rev-vdW-DF2 run on amorphous SiO2 slab bearing 4.1 OH per square nanometer of surface, band of the C-H stretch of CH3 bonded to C (one mode per cell) at the reacting site before the step (O)2Hf(NEtMe)2* + H2O → (O)2Hf(NEtMe)(OH)* + HNEtMe (earlier: Hf(NEtMe)4 binds at O-H and loses NEtMe as HNEtMe, then the grafted group loses NEtMe as HNEtMe to another O-H), simulation cell of 1.5 nm² (remark: not checked against measurements; one small patch, and a learned potential made the glass) finished: I_IR per cell (E ⊥ surface) = 1.2 km/mol
r2SCAN+rVV10 run on aminated monoclinic HfO2(001) bearing 3.8 μ-NH2 and 3.8 μ-OH per nm², band of the bend of NH bonded to two Hf and Si (the higher in wavenumber of 2 such; one mode per cell) at the reacting site after the step N-H* + SiMe3(NMe2) → N-SiMe3* + HNMe2, simulation cell of 1.1 nm² (remark: not checked against measurements; the product may have lower forms) finished: I_IR per cell (E ⊥ surface) = 32 km/mol
rev-vdW-DF2 run on β-Si3N4(0001) (NH2: 6.0 nm⁻², NH: 6.0 nm⁻²), band of the wag of NH2 bonded to N (one mode per cell) at the reacting site after the step N-MoF5* + N2H4 → N-MoF4(NHNH2)* + HF (earlier: MoF6 binds at N-H and loses F as HF; one surface proton had also moved), simulation cell of 1.5 nm² (remark: not checked against measurements; the product may have lower forms) finished: I_IR per cell (E ⊥ surface) = 130 km/mol
r2SCAN+rVV10 run on otherwise H-covered Si(111), band of the B-H stretch of BH3 bonded to Si (the lower in wavenumber of 2 such; one mode per cell) at the reacting site after the step B2H6(g) → BH3* + BH3(g) (at two neighbouring top atoms (bare Si and bare Si)), 1.2 nm² cell (remark: not checked against measurements; the product may have lower forms) finished: I_IR per cell (E ⊥ surface) = 11 km/mol
PBEsol run on hydroxylated (001) surface of monoclinic ZrO2 with 7.5 bridging OH groups per nm², band of the bend of OH bonded to Mo and two Zr (mixed with the bend of OH bonded to two Zr; the higher in wavenumber of 2 such; one mode per cell) at the reacting site after the step O-H* + MoO2Cl2 → O-MoO2Cl* + HCl, simulation cell of 1.1 nm² (remark: not checked against measurements; the product may have lower forms; rough, from few k-points) finished: infrared band strength per cell, summed over the two in-plane axes = 74 km/mol
PBEsol run on bare tungsten (110) substrate, band of the up-and-down vibration of H bonded to three W (mixed with the in-plane vibration of H bonded to three W; 2 modes per cell) at the reacting site after the step H2 → H* + H* (H2 dissociates at a bond to H), simulation cell of 1.1 nm² (remark: not checked against measurements; the product may have lower forms) finished: I_IR per cell (E ⊥ surface) = 0.1 km/mol
rev-vdW-DF2 run on hydroxylated α-Al2O3(0001), with 15.3 bridging OH per nm², band of the Al-O stretch of OH bonded to two Al and Mo (mixed with the bend of OH bonded to two Al and Mo; antisymmetric Mo-O stretch of O bonded to two Al and Mo; one mode per cell) at the reacting site before the step O-H* + (O)2MoF4* → (O)3MoF3* + HF (earlier: MoF6 binds at O-H and loses F as HF, then the grafted group loses F as HF to another O-H), 1.4 nm² cell (remark: not checked against measurements; less sure, as it couples to atoms that were held) finished: I_IR per cell (E ⊥ surface) = 6.0 km/mol
r2SCAN+rVV10 run on bare rhodium (111) substrate, band of the umbrella of CH3 bonded to two Rh (mixed with the antisymmetric deformation of CH3 bonded to two Rh; one mode per cell) at the reacting site after the step AlMe3 → AlMe2* + Me*, simulation cell of 1.0 nm² (remark: not checked against measurements; the product may have lower forms) finished: I_IR per cell (E ⊥ surface) = 1.0 km/mol